{"compound": "Nb2 Pt1 S6", "space_group": "C2/m", "system": "under an applied pressure of 1.5 GPa", "method": "r²SCAN+D3(BJ)", "lattice constant a [Å]": 11.56, "lattice constant b [Å]": 3.256, "lattice constant c [Å]": 9.791, "density [g/cm³]": 5.694, "mean distance to the nearest neighbour [Å]": 2.391, "shortest distance from Pt to its first shell of neighbours [Å]": 2.320}